1. amorphous ternary oxide containing gallium and zinc in a mole ratio of 1 to 1, Ga atom (bonded to 4 O; 2.82 Å from the defect) at an O vacancy holding one H (charge +1; as H on metal; the missing O was bonded to 3 Ga; nearest metals Ga at 1.9 Å, Ga at 2.4 Å, Ga at 2.8 Å, Zn at 2.9 Å and Zn at 3.4 Å): r2SCAN (remark: not checked against measurements; a learned potential made the glass; without the cell's charged background, about 0.2 eV higher per unit of positive charge; with the core hole its sign may differ) initial-state Ga 1s binding-energy shift (relative to its element's mean in the defect-free film) 0.12 eV, initial-state Ga 1s binding-energy shift (relative to the same atom without the defect) -0.07 eV
2. amorphous ternary oxide containing gallium and zinc in a mole ratio of 5 to 1, Ga atom (bonded to 4 O; 3.36 Å from the defect) at interstitial H (charge +1; as a hydroxyl; nearest metals Ga at 2.4 Å, Ga at 2.4 Å, Ga at 2.5 Å, Ga at 2.9 Å and Zn at 3.1 Å): r2SCAN (remark: not checked against measurements; a learned potential made the glass; without the cell's charged background, about 0.2 eV higher per unit of positive charge; with the core hole its sign may differ) initial-state Ga 1s binding-energy shift (relative to its element's mean in the defect-free film) 0.57 eV, initial-state Ga 1s binding-energy shift (relative to the same atom without the defect) 0.09 eV
3. amorphous ternary oxide containing indium and gallium in a mole ratio of 1 to 5, Ga atom (neighbours O at 1.83, 1.83 and 1.88 Å; H at 1.52 Å; nearest metal Ga at 2.78 Å; 1.52 Å from the defect) at interstitial H (charge -1; as H on metal; nearest metals Ga at 1.5 Å, In at 2.3 Å, Ga at 2.3 Å, Ga at 3.5 Å and Ga at 3.5 Å): r2SCAN (remark: not checked against measurements; a learned potential made the glass; usually not the lowest form at this charge; includes a lasting rearrangement of the glass; without the cell's charged background, about 0.2 eV higher per unit of positive charge; with the core hole its sign may differ) initial-state Ga 1s binding-energy shift (relative to its element's mean in the defect-free film) 0.20 eV, initial-state Ga 1s binding-energy shift (relative to the same atom without the defect) 0.12 eV
4. amorphous Ga2O3 (a-Ga2O3), Ga atom (neighbours O at 1.82, 1.85 and 1.87 Å; H at 1.54 Å; nearest metal Ga at 3.08 Å; 1.54 Å from the defect) at an O vacancy holding one H (charge +1; as H on metal; the missing O was bonded to 3 Ga; nearest metals Ga at 1.8 Å, Ga at 2.1 Å, Ga at 2.4 Å, Ga at 3.2 Å and Ga at 3.5 Å): r2SCAN (remark: not checked against measurements; a learned potential made the glass; without the cell's charged background, about 0.2 eV higher per unit of positive charge; with the core hole its sign may differ) initial-state Ga 1s binding-energy shift (relative to its element's mean in the defect-free film) 0.08 eV, initial-state Ga 1s binding-energy shift (relative to the same atom without the defect) -0.07 eV
5. amorphous In-Ga oxide (In:Ga = 1:2), Ga atom (neighbours O at 1.85, 1.87, 1.93 and 2.02 Å; H at 1.72 Å; nearest metal Ga at 2.89 Å; 1.72 Å from the defect) at interstitial H (charge -1; as H on metal; nearest metals Ga at 1.7 Å, In at 1.9 Å, Ga at 3.0 Å, Ga at 3.3 Å and In at 3.3 Å): r2SCAN (remark: not checked against measurements; a learned potential made the glass; usually not the lowest form at this charge; without the cell's charged background, about 0.2 eV higher per unit of positive charge; with the core hole its sign may differ) initial-state Ga 1s binding-energy shift (relative to its element's mean in the defect-free film) 0.12 eV, initial-state Ga 1s binding-energy shift (relative to the same atom without the defect) -0.01 eV
6. amorphous ternary oxide containing indium and gallium in a mole ratio of 1 to 1, Ga atom (bonded to 4 O; to 5 O without the defect; 1.84 Å from the defect) at an O vacancy (charge +2; the missing O was bonded to 1 In and 2 Ga; nearest metals Ga at 1.8 Å, In at 1.9 Å, Ga at 2.9 Å, Ga at 3.2 Å and In at 3.7 Å): r2SCAN (remark: not checked against measurements; a learned potential made the glass; without the cell's charged background, about 0.2 eV higher per unit of positive charge; with the core hole its sign may differ) initial-state Ga 1s binding-energy shift (relative to its element's mean in the defect-free film) 0.09 eV, initial-state Ga 1s binding-energy shift (relative to the same atom without the defect) 0.05 eV
7. amorphous ternary oxide containing gallium and zinc in a mole ratio of 2 to 1, Ga atom (bonded to 4 O; 3.34 Å from the defect) at an O vacancy (charge 0; the missing O was bonded to 2 Ga and 1 Zn; nearest metals Ga at 1.5 Å, Ga at 1.5 Å, Zn at 2.3 Å, Ga at 2.9 Å and Ga at 3.3 Å): r2SCAN (remark: not checked against measurements; a learned potential made the glass; with the core hole its sign may differ) initial-state Ga 1s binding-energy shift (relative to its element's mean in the defect-free film) 0.16 eV, initial-state Ga 1s binding-energy shift (relative to the same atom without the defect) 0.01 eV
8. amorphous In-Ga-Zn oxide (In:Ga:Zn = 2:3:1), Ga atom (neighbours O at 1.83, 1.85 and 1.96 Å; H at 1.59 Å; nearest metal Ga at 2.86 Å; 1.59 Å from the defect) at an O vacancy holding two H (charge +2; as one H on metal and a hydroxyl; the missing O was bonded to 1 In and 2 Ga; nearest metals Ga at 1.8 Å, In at 2.2 Å, Ga at 2.5 Å, Ga at 3.4 Å and Ga at 3.8 Å): r2SCAN (remark: not checked against measurements; a learned potential made the glass; without the cell's charged background, about 0.2 eV higher per unit of positive charge; with the core hole its sign may differ) initial-state Ga 1s binding-energy shift (relative to its element's mean in the defect-free film) 0.65 eV, initial-state Ga 1s binding-energy shift (relative to the same atom without the defect) 0.21 eV